DFT results

cubic palladium diselenide (100) surface / DFT-r2SCAN / adsorption energy of H by r2SCAN 0.41 eV / adsorption energy of S by r2SCAN 0.93 eV / adsorption energy of H less that of S by r2SCAN -0.53 eV
hexagonal Al2Ni3Ca (30-31) surface (space group P6/mmm, hexagonal), nonmagnetic calculation / r²SCAN+rVV10 / work function 3.87 eV